DFT results

clean TiN(100), surface N atom (bonded to 5 Ti, and to Zr of the adsorbate; 0.1 Å above the adsorbate-free surface's top heavy atom) beside intact adsorbed ZrCl4, adsorbate coverage of 0.86 per nm²
functional: r²SCAN+rVV10
shortest N–Ti bond length: 2.07 angstrom
largest bonded N–Ti distance: 2.21 angstrom
surface–adsorbate N–Zr bond length: 2.07 angstrom